At the optB88-vdW level, Zr4PdAu (space group P4/mmm, #123) shows a formation energy of -0.5 eV/atom.

At the r²SCAN+D3(BJ)-ATM level, Mg2CdZnTe4 (space group P-42m, #111) shows an ε(0) of 9.

At the r2SCAN meta-GGA level, rhombohedral V2O3 shows a unit cell dimension a of 4.973 angstrom, a c-axis length of 14.01 angstrom, a mass per unit volume of 4.976 g/cc, an average nearest-neighbour interatomic distance of 1.970 angstrom and an average distance between V and its 6 nearest neighbours of 2.018 angstrom. As measured, V2O3 (R-3c) has a = 4.952, c = 14.005 Å (corundum, 298 K) and a density of 4.87 g/cm³ (293 K).

At the DFT (PBEsol) level, KAgCu2Br4 (space group I222, #23) shows an ε(0) of 8.

At the DFT (PBEsol) level, HfZrGe (space group P4/nmm) shows a formation energy of -0.6 eV/atom.

At the DFT (PBEsol) level, LaPdSb (space group F-43m, #216) shows a frequency of the lowest Γ-point optical mode (negative values denote imaginary frequencies) of 114.0 cm⁻¹ and a signed birefringence (nε − nω) of 0.000.

According to HSE06 hybrid DFT, Ti4CuAg (space group P4/mmm, #123) has a V/N of 16 Å³/atom.

According to B3LYP, AgAuCd2Ga2Te6 (space group P1, #1) has an energy relative to the composition-weighted average of AgCdGaTe3 and AuCdGaTe3 in their Cm forms of 0.183 meV per atom.

At the r2SCAN meta-GGA level, Ti2Nb4N3 (space group Cm, #8) shows a density of states within about 0.2 eV of the Fermi energy of 0.343 states/eV per atom.

According to r2SCAN meta-GGA, Zr2TiS5Se (space group Cm, #8) (remark: doubtful) has an effective mass of electrons of 0.73 mₑ.

At the r2SCAN meta-GGA level, Mo2Co3Ni (space group P-6m2, #187) shows a unit cell dimension a of 2.635 angstrom, a c-axis length of 12.46 angstrom, a mass per unit volume of 9.475 g/cc and an average nearest-neighbour interatomic distance of 2.549 angstrom.

According to r2SCAN meta-GGA, SrNiH6 (space group R-3m, #166) has an ε(0) of 12.